{"formula": "AlZrF₇ (aluminum zirconium fluoride)", "sg": "P2₁/c", "case": "(112̄) surface", "xc": "r2SCAN", "valence band maximum below the vacuum level [eV]": 9.2}
{"formula": "intermetallic Pd₈CuAg₅Hg₂", "sg": "C2/m", "xc": "r2SCAN", "net spin moment [μ_B/atom]": 0.0}